Computed values

Within r2SCAN+rVV10 with HSE06 band edges, O on S's site in Pd3P2S8 (P-3m1) (site 2d at 1/3 2/3 0.6, in the growth that favours it most) is found to have an E_f(q = 0, EF = E_VBM) of 0.30 eV and an E_f(q = -2, EF = E_VBM) of 6.41 eV.
Within HSE06, a Se–vacancy defect pair (Se_P–V_P) in InP (indium phosphide) (remark: the host may rearrange around Se_P–v_P(0)) is found to have a total magnetic moment in charge state 0 of 0 μ_B.
Within DD-RSH-CAM, a Sb-on-N antisite defect in wurtzite-derived Mg2SbN3 (site 8b at 0.16 0.17 0.39) (remark: further charges may be stable) is found to have a donor level (0/+) above Ev of 1.78 eV and a donor level (0/+) below Ec of 1.55 eV.
A Zn vacancy in PtZnLa2O6 (P2_1/c, No. 14) was studied in r2SCAN with HSE06 band edges (remark: further charges may be stable), where its double acceptor level (2−/−) above Ev equals 0.58 eV and its double acceptor level (2−/−) below Ec equals 2.77 eV.
Within r2SCAN+U, a statistically disordered mixed crystal of Ti0.5In1.5O3 (C2/c, No. 15) is found to have an average sphere-integrated spin moment magnitude per Ti atom of 0.57 μ_B.
orthorhombic perovskite scandium aluminate(001) surface (top layer O, then 2 O and Sc, from the bulk band edges) was studied in HSE06, where its EA equals 0.8 eV.
N replacing O in ZnAgAsO4 (I-4, No. 82) was studied in DD-RSH-CAM, where its donor level (0/+) above Ev equals 0.88 eV, its donor level (0/+) below Ec equals 3.96 eV, its acceptor level (−/0) above Ev equals 2.74 eV and its acceptor level (−/0) below Ec equals 2.10 eV.
Within r²SCAN, a self-trapped hole in BaGa(BO3)F2 (P63/m) is found to have an E_trap of 1.03 eV, an Et − Ev of 2.63 eV, a strain energy of the distorted lattice of 1.60 eV and a hopping barrier of 0.30 eV.
Li replacing Mg in bridgmanite (magnesium metasilicate) was studied in r2SCAN with HSE06 band edges (remark: further charges may be stable), where its ZPL energy for electron capture by the 0 charge state equals 6.47 eV, its lattice relaxation energy for electron capture by the 0 charge state equals 1.53 eV, its average vibrational quantum for electron capture by a centre of charge 0 equals 80 meV, its Huang–Rhys factor (lower bound) for electron capture in the 0 charge state equals 19.0, its classical barrier for nonradiative electron capture in the 0 charge state equals 4.00 eV and its peak emission energy Eem for electron capture at charge 0 (if radiative) equals 4.94 eV.
ordered Cu2Hg0.6Zn0.4SnS4(20-1) surface (C2, No. 5) (top layer CuS (out of CuS2), then Sn, CuS2 and Hg and, on the other side, top layer S (out of CuS2), then Zn, S, Cu, S, Sn, CuS2, Hg, CuS2, Sn, S, Cu, S, Zn, CuS2 and Sn) was studied in r²SCAN, where its mean surface energy γ equals 0.52 J m-2 and its azimuthally averaged mean surface stress (tensile > 0) equals 0.3 N/m.
Cl on S's site in Sc2TeS2 (Immm) (in the growth that favours it most) was studied in r2SCAN+rVV10 with HSE06 band edges (remark: further charges may be stable), where its midgap formation energy equals 0.22 eV.
Within r²SCAN, Bi2S6O21(100) surface (P-1, No. 2) (top layer 2 O (out of SO2), then O (out of SO), O, S (out of SO), S (out of SO2) and 2 O, from the bulk band edges) is found to have a valence band maximum below the vacuum level of 8.8 eV.